| crystal | symmetry | case | functional | remark | result |
|---|---|---|---|---|---|
| YSc3InN5(110) surface | I4mm, no. 107 | film thickness 9.2 Å | HSE06+D3(BJ) | - | ionisation energy 4.03 eV |
| K4Na2Al2As3P | P1 | neutral Na vacancy, 24-atom cell, from the pure elements | DFT-PBEsol | doubtful: it includes the strain energy of another functional's geometry | defect formation energy 1.55 eV |
| thortveitite-type Cd2As2O7 | C2/m | (110) surface, 16.7 Å film | PBE+D3 | doubtful: it includes the strain energy of another functional's geometry | γ_surf 0.54 J m-2 |
| GaAlP2 | P-4m2 | - | DFT-PBEsol | - | a-axis length 3.857 Å; cell length c 10.90 Å; crystallographic density D_x 3.248 g cm⁻³; avg. NN distance r_NN 2.361 Å; mean interatomic distance between aluminum and its 4 nearest neighbouring atoms 2.365 Å |